Simulation summary

Task: estimate the r2SCAN+rVV10 result for mode I cleavage on (10-10) in carbon (C) (space group P6_3/mmc) (graphitic structure, a cut that shares one atomic plane's atoms between the two sides) (remark: this cut was chosen for its relaxed work, and a flat one may break fewer bonds).
Answer: broken-bond density 12.2 per nm²

Task: estimate the r2SCAN result for an O atom (bonded to 1 In, 1 Ga and 1 Zn; to 1 In, 1 Ga and 2 Zn without the defect; 2.74 Å from the defect) at an O vacancy holding one H (charge +1; as H on metal; the missing O was bonded to 3 In and 1 Zn; nearest metals In at 1.8 Å, In at 2.5 Å, In at 2.8 Å, In at 2.9 Å and Zn at 3.0 Å) in amorphous InGaZnO4 with a low mass density of 5.53 g cm⁻³ (remark: such values missed their lab check; a learned potential made the glass; the sign means little, as η is near 1).
Answer: ¹⁷O quadrupolar coupling constant C_Q 4.33 MHz and asymmetry parameter η of the electric field gradient tensor 0.92

Task: estimate the r2SCAN+rVV10//rev-vdW-DF2 result for the surface reaction N2H4(ads) + F(ads) → NH2NH(ads) + HF(ads) on Ir(211) (remark: not checked against measurements).
Answer: ΔE of reaction with adsorbates at infinite separation 0.41 eV

Task: estimate the r2SCAN with spin–orbit coupling result for Pd3In (space group Pm-3m) (r2SCAN structure).
Answer: specific Sharvin conductance, (001) plane 0.723 ×10¹⁵ S/m², specific Sharvin conductance, (110) plane 0.742 ×10¹⁵ S/m² and specific Sharvin conductance, (111) plane 0.745 ×10¹⁵ S/m²

Task: estimate the transition-state theory on r2SCAN+rVV10 (no better than guessing on published processes) result for the initial uptake of MoCl5 after the inhibitor 3-hexyne (100 Pa; a full layer wherever it stays) on pristine Cu(111) compared to a-SiO2 with a surface OH density of 4.1 per nm² (precursor at 10 Pa) (remark: this method missed its lab check on sticking probabilities; first steps on ideal surfaces, not a film's selectivity; one patch of a glass that a learned potential made; the slab has a lower form; this approach missed its lab check on selectivity; uptake on Cu(111) is rough; uptake on SiO2 may be too low).
Answer: log10[uptake rate on Cu(111) / uptake rate on SiO2] at 250 °C 1.0

Task: estimate the r2SCAN+rVV10 result for ZnEt2 adsorbed on a free monolayer of WSe2 (coverage 0.66 per nm², intact).
Answer: minimum non-bonding separation of adsorbate Zn from surface Se 3.65 Å

Q: What does rev-vdW-DF2 give for the H-transfer step from adsorbed CH2C(OH)CHCO to the Ni(111) surface, CH2C(OH)CHCO* → CH2C(O)CHCO* + H* (remark: not checked against measurements)?
A: The ΔE of reaction with adsorbates at infinite separation is -0.33 eV.

Q: What does scalar-relativistic CCSD(T) give for an isolated neutral P–As atom pair (lowest electronic state found, relative to the separate atoms) (remark: not checked against measurements)?
A: The energy relative to the separated atoms at R = 1.8 Å is -3.267 eV and the energy relative to the separated atoms at R = 2 Å is -4.105 eV.